Computed values

r2SCAN+U run on NaV2O4 (C2/c, no. 15) finished: G-modulus = 40 GPa, Young's modulus of elasticity = 103 GPa